DFT results

compound & symmetry & case & method & remark & result \\
\hline
Nb2VMo & Fm-3m & neutral Nb-on-Mo antisite, 32-atom cell & LDA & - & average DOS within approximately ±0.4 eV of the Fermi level 1.286 states/eV per atom \\
Sc4Ag2ZnAl & R-3m & neutral Ag-on-Al antisite, 32-atom cell & PBEsol & - & average DOS within approximately ±0.4 eV of the Fermi level 0.941 states/eV per atom \\
B2 Ga1 Ta5 & Fmmm, #69 & neutral gallium on the tantalum site (14-fold site), 32 atoms per supercell & r2SCAN+D3(BJ) & - & average DOS within approximately ±0.4 eV of the Fermi level 0.352 states/eV per atom \\
Ge1 Ru6 Si5 & Pmmm, #47 & neutral silicon vacancy (site 1 of 3), 24 atoms per supercell & LDA & - & average DOS within approximately ±0.4 eV of the Fermi level 0.389 states/eV per atom \\
N5 Nb4 & I4/m, #87 & - & HSE12s & - & average DOS within approximately ±0.4 eV of the Fermi level 0.168 states/eV per atom \\
NaCd7O8 & P4/mmm & far pair & mBEEF & - & average DOS within approximately ±0.4 eV of the Fermi level 0.531 states/eV per atom \\
Cu1 O1 Y3 & Cmcm, #63 & neutral yttrium on the copper site, 30 atoms per supercell & LDA & - & average DOS within approximately ±0.4 eV of the Fermi level 0.809 states/eV per atom \\
N1 Sc8 Se7 & Fmmm, #69 & dopants close together & r2SCAN & - & average DOS within approximately ±0.4 eV of the Fermi level 0.570 states/eV per atom \\
Ba1 Ga1 Ge1 Sb3 & P2$_1$/m, #11 & - & r2SCAN & - & average DOS within approximately ±0.4 eV of the Fermi level 0.169 states/eV per atom \\
As1 C2 In1 Ta4 & P$\bar{6}$m2, #187 & neutral arsenic vacancy, 32 atoms per supercell & r2SCAN & - & average DOS within approximately ±0.4 eV of the Fermi level 0.383 states/eV per atom \\
Al2 Cu1 Ir2 Mn1 Zr2 & P$\bar{4}$m2, #115 & substitutional platinum impurity at the iridium site (site 1 of 2), 1/8 substitution & LDA & - & average DOS within approximately ±0.4 eV of the Fermi level 0.508 states/eV per atom \\
C8 Si7 Ta1 & Cm, #8 & neutral tantalum on the silicon site (site 7 of 7), 32 atoms per supercell & MS0 & - & average DOS within approximately ±0.4 eV of the Fermi level 0.222 states/eV per atom \\
Ba2 O13 Zr6 & C2/m, #12 & neutral barium on the zirconium site (site 2 of 3), 42 atoms per supercell & PBEsol & - & average DOS within approximately ±0.4 eV of the Fermi level 0.143 states/eV per atom \\
Ru5 V7 & Cmmm, #65 & - & r2SCAN & - & average DOS within approximately ±0.4 eV of the Fermi level 1.049 states/eV per atom \\
B2 Ni1 Ru2 & P4/mbm, #127 & neutral boron vacancy, 40 atoms per supercell & PBEsol & - & average DOS within approximately ±0.4 eV of the Fermi level 0.639 states/eV per atom \\
Co1 Ge1 Ni3 Si3 & Pmm2, #25 & substitutional silver impurity at the nickel site (10-fold site), 1/12 substitution & r2SCAN & - & average DOS within approximately ±0.4 eV of the Fermi level 0.202 states/eV per atom \\
Ti2Ag & I4/mmm & Cd substituting for Ti, 25% Cd & PBEsol & - & average DOS within approximately ±0.4 eV of the Fermi level 1.024 states/eV per atom \\
O1 Sc3 Zr1 & Cm, #8 & neutral zirconium vacancy (12-fold site), 30 atoms per supercell & MVS & - & average DOS within approximately ±0.4 eV of the Fermi level 0.914 states/eV per atom \\
Bi3 La7 N2 & I4/mmm, #139 & - & WC & - & average DOS within approximately ±0.4 eV of the Fermi level 0.782 states/eV per atom \\
Hf1 Te10 Ti4 & P$\bar{3}$m1, #164 & - & rVV10 & - & average DOS within approximately ±0.4 eV of the Fermi level 0.544 states/eV per atom \\
C2 N3 O1 Zr6 & C2/m, #12 & - & HISS & - & average DOS within approximately ±0.4 eV of the Fermi level 0.207 states/eV per atom; E$_{mix}$ (ref. Zr$_6$C$_5$O and Zr$_6$N$_5$O, both C2/m) -46.17 meV/atom \\
Co3 Fe8 Mn1 Ni4 & P4mm, #99 & - & PBEsol & doubtful & average DOS within approximately ±0.4 eV of the Fermi level 1.222 states/eV per atom; spin polarization P close to the Fermi level -7.78 %; polycrystalline shear modulus in the Voigt-Reuss-Hill approximation 97.71 GPa; aggregate Young's modulus Y (VRH) 251.8 GPa; elastic stiffness coefficient c$_{11}$ 379.6 GPa; elastic stiffness coefficient c$_{12}$ 44.65 GPa \\
Al1 Mn2 & I4/mmm, #139 & - & PBEsol & - & average DOS within approximately ±0.4 eV of the Fermi level 0.799 states/eV per atom \\
Co2 Y2 Zn1 & P4/mbm, #127 & substitutional gallium impurity at the zinc site, 1/6 substitution & HSE06 & doubtful: it relaxed to a cell whose proportions differ from the given one's by over 8% & average DOS within approximately ±0.4 eV of the Fermi level 0.405 states/eV per atom; spin polarization P close to the Fermi level 7.41 %; total spin magnetic moment of the cell 10.52 Bohr magnetons; largest on-site spin moment 1.744 Bohr magnetons \\
Ag1 Ga2 In1 & P4/mmm, #123 & substitutional zinc impurity at the silver site, 1/8 substitution & r2SCAN & - & average DOS within approximately ±0.4 eV of the Fermi level 0.344 states/eV per atom \\
C5 Ta1 Ti3 W1 & R3m, #160 & neutral carbon vacancy (site 4 of 5), 40 atoms per supercell & r2SCAN & - & average DOS within approximately ±0.4 eV of the Fermi level 0.269 states/eV per atom \\
In2 P1 Pt8 & Cmmm, #65 & substitutional lead impurity at the indium site, 1/6 substitution & mBEEF & - & average DOS within approximately ±0.4 eV of the Fermi level 0.404 states/eV per atom \\
Ag5 Mg1 Pd6 & Cmmm, #65 & - & r2SCAN & - & average DOS within approximately ±0.4 eV of the Fermi level 0.405 states/eV per atom \\
YPt6Ga & P4/mmm & Sn substituting for Ga, 1 in 4 & HISS & - & average DOS within approximately ±0.4 eV of the Fermi level 0.440 states/eV per atom \\
Al1 B2 & P6/mmm, #191 & substitutional silicon impurity at the aluminum site, 1/8 substitution & LDA & - & average DOS within approximately ±0.4 eV of the Fermi level 0.129 states/eV per atom \\
A15 Cr$_3$Rh & - & substitutional iron impurity at the rhodium site, 1/8 substitution & GAM & - & average DOS within approximately ±0.4 eV of the Fermi level 1.468 states/eV per atom; spin polarization P close to the Fermi level 10.88 %; total spin magnetic moment of the cell 16.41 Bohr magnetons; largest on-site spin moment 3.059 Bohr magnetons \\
Au1 Ga1 Sn1 Zr1 & Pmmm, #47 & neutral gallium on the gold site, 32 atoms per supercell & r2SCAN+SOC & - & average DOS within approximately ±0.4 eV of the Fermi level 0.396 states/eV per atom \\